Calculated properties

## GaB3N4 (#8)
RPA@r²SCAN results
mixing energy relative to GaN and BN in the P63mc structure: 337.8 meV atom⁻¹